Task: estimate the LDA result for PtTeS [P3m1] (remark: doubtful: it includes the strain energy of another functional's geometry).
Answer: enthalpy of mixing ΔH_mix from the P-3m1 end members PtS2 and PtTe2 53.04 meV atom⁻¹